r²SCAN predicts that GeSi₂ in I4₁/amd ((001) biaxial strain, ε = +1.6%) has a strain energy of 5.464 meV per atom and a mean biaxial stress (tension positive) of 2.671 GPa.
r²SCAN+D3(BJ) predicts that P2SSe2 in C2/m has a volume of 22.0 Å³ per atom.
r²SCAN predicts that Ti₆CN₅ in P6̄m2 has a volume of 9.9 Å³ per atom.
LDA predicts that ordered CaSn₀.₅Ge₀.₅Se₂ in P2/m ((001) biaxial strain, ε = -2.25%) has a lowest zone-center optical phonon frequency (negative if imaginary) of 54.33 cm^-1.
GGA-PBEsol gives Ba4CaSe5 in R-3m an electron band mass of 0.40 m_0.
GW (G0W0 from r²SCAN) gives Ba3Hf2O7 in I4/mmm a calculated lowest direct bandgap of 5.172 eV.
PET-OMat-S (machine-learned potential) predicts that Ru₄ZrGe₃ in Im3̄m has a Voigt–Reuss–Hill shear modulus of 75.86 GPa, an aggregate Young's modulus Y (VRH) of 201.8 GPa, a highest Gamma-point phonon wavenumber of the calculated cell of 258.8 cm^-1, a ΔH_mix relative to RuGe (Pm3̄m) and RuZr (Pm3̄m) of -38.07 meV per atom, a Hill-averaged Poisson ratio of 0.330 and a polycrystalline P-wave velocity of 5.465 km s⁻¹.
GGA-PBEsol predicts that NiSn₂ in Fm3̄m has a density of states within about 0.2 eV of the Fermi energy of 0.389 states/eV per atom, a Voigt–Reuss–Hill shear modulus of 34.97 GPa, an aggregate Young's modulus Y (VRH) of 93.50 GPa, a Hill-averaged Poisson ratio of 0.337, a polycrystalline P-wave velocity of 4.146 km s⁻¹ and a speed of sound (shear waves, polycrystal) of 2.056 km s⁻¹.
HISS gives Sc2TiRh3 in P4/mmm a calculated energy band gap of 0.00 eV.
GGA-PBEsol predicts that ordered Ba₀.₂₅Sr₀.₅Ca₀.₂₅Te in P2/m has a calculated energy band gap of 1.45 eV.
rMS-RPBEl predicts that MgAs₂ in I4₁22 has a formation energy per atom of -0.37 eV per atom.
SCAN gives MgHf₃As₄ in Pm3̄m a calculated energy band gap of 0.00 eV.
r²SCAN+SOC gives YFe₂GeSi in I4mm ((001) biaxial strain, ε = +0.75%) (remark: doubtful: the cells may be in different spin or electronic states, so their differences needn't come from the stated change) a magnetic moment of 0.31 Bohr magnetons per atom.
HSE predicts that PdNiSn₄ in P4/mmm (remark: without LO-TO splitting) has a highest Γ-point phonon frequency of 172 cm^-1.
GGA-PBEsol gives Zr₃V₃C₂N₄ in P3m1 a volume of 10.3 Å³ per atom.
SevenNet-l3i5 (machine-learned potential) gives Cs₅H₄F in R3̄m a C44 of 3.71 GPa, a Hill-averaged Poisson ratio of 0.403, a polycrystalline P-wave velocity of 1.736 km s⁻¹, a speed of sound (shear waves, polycrystal) of 0.700 km s⁻¹ and a Debye temperature from elastic constants of 73.59 K.
SevenNet-l3i5 (machine-learned potential) predicts that WMoRu in P4/nmm has a C44 of 108.4 GPa, a Hill-averaged Poisson ratio of 0.377, a polycrystalline P-wave velocity of 5.178 km s⁻¹, a speed of sound (shear waves, polycrystal) of 2.302 km s⁻¹ and a Debye temperature from elastic constants of 310.6 K.
optB88-vdW predicts that RbClF₆ in R3̄m (remark: doubtful) has a hole effective mass (harmonic mean over directions) of 4.419 m_0.
r²SCAN predicts that TaCo₂In in Fm3̄m has a density of 11.97 g/cm3, a mean nearest-neighbour distance of 2.651 Å, a lattice parameter a of 6.123 Å and an average distance from the Co site to its 8 nearest neighbors of 2.651 Å.
PET-OMat-S (machine-learned potential) gives RuCo₂GeSi₂ in P4mm a formation energy per atom of -0.33 eV per atom.
HSE predicts that Ti₂SnN in R3m has a volume of 14.1 Å³ per atom.
r²SCAN gives Cs2Na2HgAs2 in R-3m (remark: without LO-TO splitting) a highest Γ-point phonon frequency of 238 cm^-1.
r²SCAN gives TaMnCoAl in F4̄3m a volume of 12.8 Å³ per atom.
HSE12s gives CsCdBi in P4/nmm a density of states within about 0.2 eV of the Fermi energy of 0.068 states/eV per atom.
r²SCAN gives TaRh₄Al₅ in P4/mmm a bulk resistivity at room temperature of 13.3 μΩ·cm.
r²SCAN predicts that CdSnPAs in R3m has a formation energy per atom of -0.15 eV per atom.
r²SCANh+SOC gives NaAg2YCl6 in R-3 a volume of 26.0 Å³ per atom.
PET-OMat-S (machine-learned potential) predicts that ordered Ba₂Mg₀.₅Zn₁.₅Al in Cm has a Voigt–Reuss–Hill shear modulus of 11.57 GPa, an aggregate Young's modulus Y (VRH) of 29.48 GPa, a highest Gamma-point phonon wavenumber of the calculated cell of 263.6 cm^-1, a ΔH_mix relative to Ba₂Zn₂Al (Immm) and Ba₂Mg₂Al (Immm) of 7.997 meV per atom, a Hill-averaged Poisson ratio of 0.275 and a polycrystalline P-wave velocity of 2.937 km s⁻¹.
rSCAN predicts that tungsten monophosphide (WP) in P6₃/mmc (starting prototype: wurtzite) has a density of states within about 0.2 eV of the Fermi energy of 0.901 states/eV per atom and an average electron speed at the Fermi level of 4.351 10⁵ m/s.
r²SCAN gives Fr2NaH3 in I4/mmm a density of 4.699 g/cm3, a mean nearest-neighbour distance of 2.598 Å, a lattice parameter a of 4.345 Å, a c lattice constant of 17.67 Å and an average distance from the Na site to its 6 nearest neighbors of 2.820 Å.
MN12-SX gives beryllium (Be) in P6₃/mmc (+5.4% shear, axes [0001] and [112̄0]) a density of states within about 0.2 eV of the Fermi energy of 0.056 states/eV per atom.
MACE-MPA-0 (machine-learned potential) predicts that ordered TlAuSe₁.₅S₀.₅ in Amm2 (+2.4% uniaxial strain parallel to [010]) (remark: without LO-TO splitting) has a highest Γ-point phonon frequency of 291 cm^-1.